the intermediate in the aqueous cleavage of the Si-O bond of Si(C3H7)(OH)2-OSiH3 (a cluster model of a low-k film or a silane's monolayer) by water (3 further explicit waters, in pure water, associative path; at this point: adduct) was studied in ωB97M-V/SMD//B3LYP-D4, where its Si-O Wiberg bond order (bond to the leaving group) equals 0.53, its IAO atomic charge at the Si centre equals 1.76 e and its q_IAO(leaving O) equals -1.04 e.

Within ωB97M-V/SMD//B3LYP-D4, the SiF3-OSi(OH)3 cluster model of SiO2 at the second transition state of Si–O cleavage by H3PO4(aq) with H3O⁺(aq) (3 further explicit waters, etchant at 1 mol/L, its parts already together, associative path; at this point: Si-O forms) is found to have a Si-O Wiberg bond order (bond to the leaving group) of 0.62, an IAO atomic charge at the Si centre of 2.01 e, a q_IAO(leaving O) of -1.03 e and a WBI(Si–O, forming) of 0.07.